PtAgBi2 [P-3m1]; HSEsol; V/N 23.7 Å3/atom